MnN2Si in Pna21, No. 33 by r2SCAN => minimum matching area on Fe(001) within 2% lattice mismatch 107 Å², ε_misfit on Fe(001) (best simple lattice match) 11.1 %
Cr3O2 in Cccm by r2SCAN => minimum matching area on Fe(001) within 2% lattice mismatch 98 Å², ε_misfit on Fe(001) (best simple lattice match) 17.9 %